DFT results

When the (102) surface of SrAgSF (P4/nmm) (ending in AgF over S, from the bulk band edges) is calculated with DFT (r2SCAN), the CBM depth below vacuum is 2.98 eV.

We ran DFT (r2SCAN) on the (0001) surface of C14 Laves phase TiFe2 (P63/mmc) (ending in Fe over Ti and, on the other side, ending in Ti over 3 Fe) and found that its mean E_surf is 2.80 J/m² and its average isotropic surface stress (positive = tensile) is 1.6 N/m.

We ran r2SCAN+rVV10 on scandium(III) telluride (Sc2Te3) (R-3m, rhombohedral) and found that its E_vac − E_CBM (monolayer) is 4.78 eV, its single-layer thickness (outermost atoms, center to center) is 6.87 angstrom, its relaxation strain of the exfoliated layer is 0.0 %, its interlayer d-spacing of the bulk is 10.18 angstrom and its nearest atom-pair distance across the interlayer gap is 4.08 angstrom.

When the (110) face of olivine-type NaYGeO4 (outermost layer 2 O, subsurface GeO2, from the bulk band edges) is calculated with DFT (r2SCAN), the CBM depth below vacuum is 2.41 eV.

When neutral v_Se in Be2SeS (I-42d, tetragonal) (Se-rich) is calculated with DFT (r2SCAN), the formation energy before relaxation is 5.25 eV and the change in total magnetic moment is 0.0 μ_B.

We ran r2SCAN+rVV10 with HSE06 band edges on Li on Hg's site in Hg3CdS4 (I-42m) (site 4d at 0 0.5 0.25) and found that its transition level (1+/1−) above Ev is 0.19 eV and its transition level (1+/1−) below Ec is 0.63 eV.

We ran DFT (r2SCAN) on the (100) face of intermetallic Sr2MgPt4Sn3 (P-4m2, tetragonal) (outermost layer SrMgPt2Sn, subsurface SrPt2Sn2) and found that its work function is 3.52 eV.

We ran hybrid DFT (HSE06) on a random substitutional alloy of Mg2.625Sn0.375N2 (Ia-3, cubic) and found that its calculated SOC-corrected band gap is 0.93 eV.

When a substitutional vanadium impurity at the As site in Ga2Al2As2O9 (Pbam, orthorhombic) is calculated with r2SCAN with HSE06 band edges, the double donor level (2+/1+) above Ev is 0.69 eV, the double donor level (2+/1+) below Ec is 4.30 eV, the donor level (1+/0) above Ev is 1.77 eV, the donor level (1+/0) below Ec is 3.23 eV, the acceptor level (0/1−) above Ev is 3.70 eV and the acceptor level (0/1−) below Ec is 1.30 eV.

We ran DFT (r2SCAN) on the (100) face of cubic calcium metatantalate (outermost layer a half layer of CaO2, subsurface 2 O, from the bulk band edges) and found that its ionization potential (IP) is 7.08 eV.

When the (11-22) surface of BaPtTaO6 (P312) (ending in half a plane of O over O, half a plane of O and BaPtTa) is calculated with DFT (r2SCAN), the surface formation energy is 0.82 J/m².

We ran DFT (r2SCAN) on the (103) surface of YCu2Si2 (I4/mmm) (ending in Cu over Si) and found that its mean in-plane tensile surface stress is 0.5 N/m.

We ran hybrid DFT (HSE06) on a random alloy of Y0.65In0.35TaO4 (P2/c) and found that its calculated band gap is 5.52 eV.

When Mg_Ga in rubidium gallium chromium oxide (RbGaCr2O8) (C2/m, monoclinic) (in equilibrium with the phases into which the crystal would decompose) is calculated with r2SCAN with HSE06 band edges (remark: further charges may be stable), the E_form at the VBM (q = +1) is 1.51 eV, the E_form at the VBM (q = 0) is 1.44 eV and the E_form at the VBM (q = -1) is 2.52 eV.

We ran DFT (r2SCAN) on the (10-10) face of strontium hexaaluminate (SrAl12O19) (outermost layer Sr (out of SrAl6O2), subsurface O, a half layer of O, Al6O2 (out of SrAl6O2) and 2 O, from the bulk band edges) and found that its CBM depth below vacuum is 0.84 eV.

When In_S in gold indium sulfide (AuInS) (P2_1/c, monoclinic) is calculated with r2SCAN with HSE06 band edges (remark: further charges may be stable), the E_ZPL (hole capture, initial charge +2) is 0.69 eV, the relaxation energy for hole capture in charge state +2 is 0.16 eV, the average phonon energy for hole capture in charge state +2 is 17 meV, the lower bound on the Huang–Rhys factor S for hole capture in charge state +2 is 9.8, the classical barrier ΔEb for non-radiative hole capture in the +2 charge state is 0.44 eV and the PL peak position for radiative hole capture by the +2 charge state is 0.53 eV.

We ran DFT (r2SCAN) on the (103) surface of UOSe (P4/nmm) (ending in Se over U) and found that its work function is 4.60 eV.

We ran r2SCAN with HSE06 band edges on C_P in marcasite-type ruthenium diphosphide (in the growth that favours it most) (remark: further charges may be stable) and found that its E_form at the VBM (q = +3) is 3.30 eV, its E_form at the VBM (q = +2) is 2.75 eV, its E_form at the VBM (q = +1) is 2.33 eV and its E_form at the VBM (q = -1) is 3.74 eV.

We ran r2SCAN+rVV10 with HSE06 band edges on N on Se's site in ScSbSe3 (R3m) (site 3a at 0 0 0.38, in the growth that favours it most) and found that its formation energy with the Fermi level at midgap is 1.52 eV.

When Si as a dilute alloying solute in intermetallic ErCd3 (Cmcm, orthorhombic) is calculated with DFT (r2SCAN) (remark: it replaces Cd; with a chemical potential of -0.17 eV for the replaced atom), the heat of solution ΔH_sol from the pure element is 0.03 eV.

We ran r2SCAN with HSE06 band edges on Sb_As in Al8SbAs7 (F-43m, cubic) (site 4b at 0.5 0.5 0.5, in the growth that favours it most) and found that its formation energy with the Fermi level at midgap is 0.16 eV.

We ran r2SCAN+rVV10 on the (0001) face of β-copper(I) iodide (P-3m1, trigonal) (outermost layer I, subsurface Cu) and found that its cleavage energy is 17.2 meV/Å² and its mean in-plane tensile surface stress is 0.0 N/m.

When H_i in silver bismuth indium sulfide (AgBi2InS5) (Cmc2_1, orthorhombic) is calculated with r2SCAN with HSE06 band edges, the transition level (1+/1−) above Ev is 1.57 eV and the transition level (1+/1−) below Ec is 0.29 eV.

When the (102) surface of Gd3NbO7 (P-1) (ending in O over O and O, from the bulk band edges) is calculated with DFT (r2SCAN), the CBM depth below vacuum is 3.24 eV.